First-principles data

[r²SCAN] La3RhPt2Sn3 [#189]: mean atomic volume = 24 Å³ per atom
[r²SCAN shifted to the HSE06 gap] CuMg14AlO16 [#123]: computed absorption threshold measured from the band-gap energy = 1.86 eV, direct absorption onset at α = 10 μm⁻¹ = 7.02 eV, 589 nm absorption coefficient due to k-conserving transitions = 0.00 per μm, ideal solar cell efficiency for a 0.5 μm thick absorber with direct absorption only = 0.1 %